AlCl3(ads) on Mo(111); rev-vdW-DF2; minimum adsorbate–surface Al–Mo distance: 2.67 Å; minimum adsorbate–surface Cl–Mo distance: 2.46 Å; d(Al–Cl) in the adsorbate: 2.35 Å